Q: What does PET-MAD-S 1.6 (machine-learned potential) give for AlIn3NP3 (Cm) (+3.6% shear strain between [100] and [010]) (remark: without LO-TO splitting)?
A: The top zone-centre optical mode is 644 cm^-1.